When the NiSrF₆ (11-20) surface (R-3m) (terminated by 2 F over SrNiF₂, from the bulk band edges) is calculated with r2SCAN+U, the valence band maximum below the vacuum level is 9.73 eV. We ran DFT (r2SCAN) on the Pt₄BaSi₄ (110) surface (I4/m) (terminated by Pt over Si) and found that its work function φ is 5.15 eV. When a Sn vacancy in Sn₂Ag₃Ge₃P₆ (I-43m) (optimal growth conditions for forming the defect) is calculated with r2SCAN with HSE06 band edges (remark: further charges may be stable), the defect formation energy at the valence band maximum (q = 0) is 1.18 eV, the defect formation energy at the valence band maximum (q = -1) is 1.21 eV and the defect formation energy at the valence band maximum (q = -2) is 1.30 eV. When a neutral Se vacancy in AlGa₂Ag₃Se₆ (I-4) (Wyckoff position 8g (0.22, 0.25, 0.79), Se-rich limit) is calculated with DFT (r2SCAN), the defect formation energy is 2.46 eV. We ran DFT (r2SCAN) on the TaZr₂C₂ (131) surface (C2/c) (terminated by Ta over Zr₄C₄) and found that its mean in-plane tensile surface stress is 3.0 N/m. When the (001) surface of Cu2MgSnSe4 (I-4) (ending in Sn (out of CuSn) over 2 Se, from the bulk band edges) is calculated with DFT (r2SCAN), the EA is 4.82 eV. When the Al₂Sr₃As₄ (110) surface (C2/c) (terminated by AlAs over Sr) is calculated with r2SCAN+rVV10, the vertical relaxation of surface aluminum (negative towards the centre of the slab) is -0.45 angstrom and the vertical relaxation of surface arsenic (negative towards the centre of the slab) is 0.19 angstrom. When the NiSrSi₃ (001) surface (I4mm) (terminated by a half-occupied layer of Sr over Si) is calculated with DFT (r2SCAN), the work function φ is 2.39 eV. When Cr2TiSe6 (C2/m) is calculated with r2SCAN+rVV10, the M_tot (monolayer) is 4.77 μB per formula unit, the out-of-plane distance between a layer's outermost nuclei is 3.14 angstrom, the single-layer strain on separation from the parent crystal is -1.2 %, the center-to-center distance between adjacent layers in the bulk is 6.11 angstrom and the shortest interatomic distance between layers is 3.59 angstrom. When the (001) face of CsSO₃F (cesium fluorosulfonate) (P2₁/c) (terminated by OF over 2 O, from the bulk band edges) is calculated with hybrid DFT (HSE06), the EA is 0.66 eV. When Eu on Ba's site in BaAl(BO3)F2 (P-62c) is calculated with hybrid DFT (HSE06), the donor level (+/0) above Ev is 2.62 eV and the donor level (+/0) below Ec is 5.68 eV. We ran DFT (r2SCAN) on the IrNi₈ (100) surface (I4/mmm) (terminated by 3 Ni over Ni₂Ir) and found that its E_surf is 2.38 J/m^2. When a Pr atom occupying an Ag lattice site in AgAuCl₄ (silver tetrachloroaurate) (C2/c) (μi fixed by the host's decomposition phases) is calculated with r2SCAN+rVV10 with HSE06 band edges, the defect formation energy at the valence band maximum (q = +2) is 0.17 eV, the defect formation energy at the valence band maximum (q = +1) is 1.00 eV and the defect formation energy at the valence band maximum (q = 0) is 2.53 eV. When C on O's site in beta-Li3TaO4 (C2/c) (site 8f at 0.17 0.38 0.86) is calculated with r2SCAN with HSE06 band edges, the double acceptor level (-/2-) above Ev is 3.44 eV and the double acceptor level (-/2-) below Ec is 2.77 eV. We ran hybrid DFT (HSE06) on antisite Se on the Cd sublattice in zinc blende cadmium(II) selenide and found that its double donor level (2+/+) above Ev is 0.20 eV, its double donor level (2+/+) below Ec is 1.32 eV, its donor level (+/0) above Ev is 0.54 eV and its donor level (+/0) below Ec is 0.98 eV. When F on O's site in cubic SrTiO3 (Pm-3m) (in the growth that favours it most) is calculated with r2SCAN with HSE06 band edges (remark: further charges may be stable; The perfect crystal gains by a distortion that a defect or a carrier set off in another calculation, so it is probably unstable at 0 K, and these numbers are for the undistorted form), the defect formation energy at the valence band maximum (q = +1) is -3.22 eV and the defect formation energy at the valence band maximum (q = 0) is 0.12 eV.